First-principles data

Calculations on the step in which adsorbed CH<sub>3</sub>OH and adsorbed F react to give adsorbed CH<sub>3</sub>O and adsorbed HF on Mo(111) with r²SCAN+rVV10//rev-vdW-DF2 (remark: the same calculation in rev-vdW-DF2 missed its lab check; a lower minimum lies just before the saddle; the top lies below the separated reactants or products) yield an activation energy relative to the separately adsorbed reactants of 0.31 eV.
With optB88-vdW//rev-vdW-DF2, we obtain for CH<sub>3</sub>N(CH<sub>3</sub>)CCH* dissociation into N(CH<sub>3</sub>)<sub>2</sub>* and CHC* on the Al/Ni-terminated NiAl(110) surface (remark: the same calculation in rev-vdW-DF2 missed its lab check) a reaction barrier measured from the adsorbed reactant of 0.70 eV and a transition-state energy relative to the gas-phase reactant of -1.71 eV.
Calculations on wurtzite AlN with B on 16.7% of the cation sites ((0001) film at +1% biaxial strain, one quasi-random Al40B8N48 cell) with HSE06 on r²SCAN+rVV10 geometries (remark: this method missed its lab check) yield a computed band gap (counting any defect levels) of 5.59 eV.
Calculations on gaseous Nb(NtBu)Br2 (name: dibromo(tert-butylimido)niobium) with binary-encounter-Bethe (BEB) theory on Hartree-Fock orbitals with an ωB97M-V threshold (remark: not checked against measurements; Hartree-Fock's electronic state may differ from DFT's) yield a total electron-impact ionization cross section Q<sub>ion</sub>(8 eV) of 0.00807 Å², a total electron-impact ionization cross section Q<sub>ion</sub>(10 eV) of 0.450 Å², a total electron-impact ionization cross section Q<sub>ion</sub>(12 eV) of 1.20 Å², a total electron-impact ionization cross section Q<sub>ion</sub>(15 eV) of 4.11 Å², a total electron-impact ionization cross section Q<sub>ion</sub>(20 eV) of 9.81 Å² and a total electron-impact ionization cross section Q<sub>ion</sub>(30 eV) of 17.4 Å².
Calculations on the reaction [C4H10O3P]H* + HfCp(NMe2)3 → [C4H10O3P]Hf(C5H5)(NMe2)2* + HNMe2 (HfCp(NMe2)3 = (cyclopentadienyl)tris(dimethylamido)hafnium) at a full inhibitor layer of butylphosphonic acid (bound by BuPO3H2 → PC4H10O3* + ½ H2; 5.4 per nm²), less one molecule per cell, on bare (110) face of tungsten (1.48 nm² cell, gas at 10 Pa) with transition-state theory on r²SCAN+rVV10 (remark: not checked against measurements; a higher saddle may lie on the way; a product has no bond to the surface, and might desorb; an unconfirmed saddle; the reference layer relaxed to a lower form; the separated products may be too high; with estimated vibrations) yield a log10 of the site-normalised net rate (s⁻¹) at 150 °C, parallel reactions not considered of -15.3, a log10 of the site-normalised net rate (s⁻¹) at 250 °C, parallel reactions not considered of -13.7 and a log10 of the site-normalised net rate (s⁻¹) at 350 °C, parallel reactions not considered of -12.7.
With r²SCAN+rVV10, we obtain for the reaction Si-Si + H2O → Si-OH + H-Si of one molecule with one Si-Si bond in hydrogenated amorphous silicon, with 10% H (modelled as H12Si108) (at one 2.45 Å bond picked for a low transition state, with the attacked Si bonded to 1 H and 3 Si, and the leaving Si to 4 Si at angles of 109°, 119° and 122° to the bond) (remark: barely checked against measurements; a learned potential made the glass; some cells of the glass have a lower form; probably about 0.2 eV too low, to judge by coupled cluster on molecules) a transition state energy E<sub>TS</sub> (referenced to the free gas and pristine glass) of 0.61 eV.
Calculations on acetic acid adsorbed on bare bixbyite In2O3(111) (coverage 0.56 per nm², intact) with RPBE-D3//r²SCAN+rVV10 (remark: at best metastable, as a reacted form is lower in r2SCAN+rVV10) yield an electronic adsorption energy ΔE<sub>ads</sub>, exothermic negative of -0.49 eV.
Calculations on an O atom (bonded to 3 In at 2.08 to 2.13 Å) in amorphous In-Ga-Zn oxide (In:Ga:Zn = 2:2:1) (defect-free, quenched sample 1) with LAK on r²SCAN geometries (remark: such values missed their lab check; a learned potential made the glass) yield a C_Q(¹⁷O) of 4.78 MHz.
With LAK on r²SCAN geometries, we obtain for an O atom (neighbours Zn at 1.93 Å (which has 3 O), Zn at 2.04 Å (4 O), Zn at 2.07 Å (4 O), Zn at 2.11 Å (4 O); 2.14 Å from the defect) at an O vacancy (charge +1; the missing O was bonded to 4 Zn; nearest metals Zn at 1.8 Å, Zn at 2.2 Å, Zn at 2.2 Å, Zn at 2.5 Å and Zn at 3.3 Å) in Ga-Zn-O in the amorphous phase (Ga:Zn at. ratio 1:2) (remark: a learned potential made the glass; it may ionize in a larger cell; this form is never the stable one in HSE06) a s-orbital spin population in the atom's PAW sphere of 0.010 electrons and a p component of the local spin magnetization in the PAW sphere of 0.052 electrons.
Calculations on the gas-phase dissociative ionization e⁻ + Hf(tBu)Cl3 → Hf(tBu)Cl2⁺ (rearranged) + Cl + 2 e⁻ with ωB97M-V//ωB97X-D3(BJ) (remark: not checked against measurements) yield an E<sub>th</sub> (thermochemical, 0 K) of 11.92 eV.
With RPBE//r²SCAN+rVV10, we obtain for the reaction Al* + CH3SH(g) → Al(SCH3)* + H* (on O) at a top Al atom (originally bonded to 3 O) on Al<sub>2</sub>O<sub>3</sub>(0001) (α phase, bare surface) (1.37 nm² cell) (remark: not checked against measurements) a ΔE<sub>rxn</sub> for the ligand-uptake step of -0.99 eV.
With PBEsol + Boltzmann transport with electron-phonon scattering, we obtain for NbAu2 (P6/mmm) (remark: the same calculation in r2SCAN missed its lab check; the lattice has imaginary phonons at 295 K in one or more functionals; the phonons aren't converged) an electron-phonon resistivity at 295 K along [100] of 24.4 uOhm cm, a ρ<sub>ph</sub> along the c axis at 295 K of 9.31 uOhm cm, a phonon-limited ρ (295 K, from direction-averaged σ) of 15.9 uOhm cm and a carrier mean free path of the electrons at 295 K, as the ρλ product over the electron-phonon resistivity of 11.0 nm.
With r²SCAN ΔSCF on HSE06 geometries, we obtain for a Si atom (bonded to 4 O at 1.60 to 1.63 Å; 2.5 Å into the amorphous SiO2 from the SiO2/HfO2 interface nearest the channel's upper face) in a stack of HfO<sub>2</sub>/SiO<sub>2</sub>/strained-Si<sub>0.75</sub>Ge<sub>0.25</sub>(001) stack (Si in-plane lattice parameter) (remark: atoms' shifts narrowly missed their lab check; one small model of the interface; the alloy is an ordered stand-in; the frozen core made Si's shifts 12% too large in test molecules; includes this model's interface dipole) a Si 2p BE shift (reference: mean peak position inside the Si<sub>0.75</sub>Ge<sub>0.25</sub>) of 3.68 eV.
Calculations on amorphous InGaZnO<sub>4</sub> with one added water molecule (intact or forming two hydroxyl groups) (at a site beside a void where it rests at charge 0 as two hydroxyls, with O bonded to Ga at 1.96 Å, Zn at 2.12 Å, In at 2.40 Å, and O bonded to Ga at 1.98 Å, Zn at 1.99 Å, Fermi level at the conduction band minimum, against water vapour) with HSE06 (relaxed in HSE06) (remark: a learned potential made the glass; not checked against measurements, and a related check on crystals missed; without dispersion; one site in one model) yield a defect formation energy, q = 0 of -0.79 eV.
With ωB97M-V//ωB97X-D3(BJ), we obtain for the electron-induced ion-pair dissociation of gaseous TaF<sub>5</sub>(PH<sub>3</sub>) into PH<sub>3</sub>⁺ and TaF<sub>5</sub>⁻ (remark: not checked against measurements) an E<sub>th</sub> (thermochemical, 0 K) of 9.20 eV.
Calculations on Rh(CH<sub>2</sub>CHCH<sub>2</sub>)<sub>3</sub>* + O* → Rh(CH<sub>2</sub>CHCH<sub>2</sub>)<sub>2</sub>* + CH<sub>2</sub>CHCH<sub>2</sub>O* on Rh(111) (10.2 O/nm² precoverage) (1.57 nm² cell) with r²SCAN+rVV10//rev-vdW-DF2 (remark: the same calculation in rev-vdW-DF2 missed its lab check on clean surfaces' barriers; only an estimate, as no saddle converged; the slab's lower magnetic state isn't used) yield an activation energy relative to the separately adsorbed reactants of 1.21 eV.
Calculations on the dissociation of CH<sub>3</sub>CH(CH<sub>3</sub>)CH<sub>3</sub>* into CH<sub>3</sub>C(CH<sub>3</sub>)CH<sub>3</sub>* and H* on N-terminated ε-TaN(10-11) with rev-vdW-DF2 (remark: this method missed its lab check) yield a reaction barrier measured from the adsorbed reactant of 0.52 eV and a transition-state energy relative to the gas-phase reactant of -0.17 eV.
With r²SCAN-D4//ωB97X-D3(BJ), we obtain for the gas-phase dissociative ionization e⁻ + SiH2(SiMe3) → SiH(SiMe3) + H⁺ + 2 e⁻ (remark: not checked against measurements) an E<sub>th</sub> (thermochemical, 0 K) of 16.99 eV.
Calculations on [Zr(C<sub>3</sub>H<sub>6</sub>NO<sub>2</sub>)(OH)<sub>3</sub>(H<sub>2</sub>O)] dissolved in water (distorted octahedral, singlet, ligand bound by 1 amine N and 1 carboxyl O; ligand, in any protonation state: L-alaninate) with ωB97M-V/SMD//B3LYP-D4 with no outer waters yield an intrinsic atomic orbital partial charge on zirconium of 1.70 e, an intrinsic atomic orbital charge on the L-alaninate ligand of -0.48 e, an IAO group charge averaged over the hydroxide ligands of -0.46 e, an IAO-derived charge of the aquo ligand of 0.16 e and a partial charge on the most positive H atom from intrinsic atomic orbital analysis of 0.436 e.
With ωB97M-V//ωB97X-D3(BJ), we obtain for gaseous Ge(allyl)Cl3 (name: (allyl)trichlorogermane) a Cl 3p character of the excess-electron orbital in the relaxed anion of 40 %, a Ge 4s character of the excess-electron orbital in the relaxed anion of 25 %, a Ge 4p character of the excess-electron orbital in the relaxed anion of 22 %, a C 2p character of the excess-electron orbital in the relaxed anion of 7 % and a r.m.s. radius of the attached electron's orbital in the geometry-optimised anion of 2.2 angstrom.
With LAK on r²SCAN geometries, we obtain for an O atom (bonded to 3 Ga; 2.74 Å from the defect) at interstitial H (charge +1; as a hydroxyl; nearest metals Ga at 2.3 Å, Ga at 2.6 Å, Ga at 2.6 Å, Ga at 2.7 Å and Ga at 2.9 Å) in amorphous In-Ga oxide (In:Ga = 1:5) (remark: such values missed their lab check; a learned potential made the glass) a C_Q(¹⁷O) of 7.19 MHz.
Calculations on Ta cluster with 6 atoms on Ir(111) (lowest form found, unreacted with the surface) with DFT (PBEsol) (remark: the same calculation in r2SCAN+rVV10 missed its lab check; a larger cell may hold a lower, longer shape; rests on an intact structure that is metastable against reacting with the surface) yield a binding energy relative to separate adsorbed clusters of 4 and 2 atoms (positive if bound) of 0.62 eV.
With transition-state theory with Eckart tunneling on ωB97M-V//ωB97X-D3(BJ), we obtain for the gas-phase silylation Rh(acac)(cod) + SiH4 → Rh(SiH3)(cod) + Hacac (Hacac: acetylacetone (enol), acac: acetylacetonate, cod: 1,5-cyclooctadiene) (remark: not checked against measurements) a log₁₀ of the rate coefficient in cm³ molecule⁻¹ s⁻¹ at 100 °C in the high-pressure limit of -27.7, a log₁₀ of the rate coefficient in cm³ molecule⁻¹ s⁻¹ at 200 °C in the high-pressure limit of -24.4, a log₁₀ of the rate coefficient in cm³ molecule⁻¹ s⁻¹ at 300 °C in the high-pressure limit of -22.3 and a log₁₀ of the rate coefficient in cm³ molecule⁻¹ s⁻¹ at 400 °C in the high-pressure limit of -20.8.
Calculations on the reaction PH3 → PH2* + H* (opening one of the surface's Si-Si bonds) on Cl-terminated Si(100)-(2×1), one Cl per surface dimer atom (1.18 nm² cell) with r²SCAN+rVV10 (remark: this method missed its lab check on barriers) yield an activation energy E<sub>a</sub> referenced to the adsorbed state of 1.77 eV and a TS energy relative to separated reactants of 1.62 eV.